Simulation summary

CoNiCu3 [R3m] | EAM (force field) | V/N: 11.5 Å³/atom
orthorhombic Fe2Ni3Al3 [Amm2] | r2SCAN (remark: doubtful) | V/N: 11.8 Å³/atom
Sr2MgRhO6 [I4/m] | PBEsol (remark: not the ground state; doubtful) | V/N: 12.0 Å³/atom
rhombohedral HgIn4As4Se [R3m] | r2SCAN | V/N: 28.7 Å³/atom